DFT results

At the transition-state theory on HSE06-D3(BJ)//r2SCAN+rVV10 with a ωB97M-V cluster correction level, the etch step (*O)2SiCl2 + HCl(g) → (*O)SiCl3 + *OH (HCl breaking the Si-O back bond; once the site has reacted with 1 HCl) on a-SiO$_2$ with 4.1 surface OH sites per nm² (cleavage of the 1.61 Å bond of the Si initially coordinated by O at 1.60 and 1.61 Å and Cl at 2.03 and 2.04 Å, cell area 1.45 nm²) (remark: r2SCAN+rVV10 missed its lab check on barriers; one patch of a glass that a learned potential made; one site of one small amorphous model; the surface is metastable, as it has a lower form) shows a log₁₀ of the barrier-crossing rate (s⁻¹ per free site) from the gas phase at 25 °C and 1 Torr of -17.6, a log₁₀ of the barrier-crossing rate (s⁻¹ per free site) from the gas phase at 250 °C and 1 Torr of -9.2, a log₁₀ of the barrier-crossing rate (s⁻¹ per free site) from the gas phase at 600 °C and 1 Torr of -4.6, a log₁₀[k(25 °C)/s⁻¹] for reaction from the adsorbed complex of -14.6, a log₁₀[k(250 °C)/s⁻¹] for reaction from the adsorbed complex of -3.3 and a log₁₀[k(600 °C)/s⁻¹] for reaction from the adsorbed complex of 2.6.
According to LAK on r2SCAN geometries, an In atom (neighbours O at 2.06, 2.06, 2.11 and 2.14 Å; nearest metal Ga at 3.02 Å; 2.18 Å from the defect) at an O vacancy (charge +1; the missing O was bonded to 3 In; nearest metals In at 1.9 Å, In at 2.0 Å, In at 2.2 Å, Zn at 3.1 Å and In at 3.2 Å) in amorphous InGaZnO4 (remark: a learned potential made the glass; it may ionize in a larger cell; this form is never the stable one in HSE06) has a local s spin magnetization inside the PAW sphere of 0.006 electrons, a p spin population ρ$_p$ inside the atom's PAW sphere of 0.003 electrons and a net spin of d character in the atom's projector augmented-wave sphere of 0.004 electrons.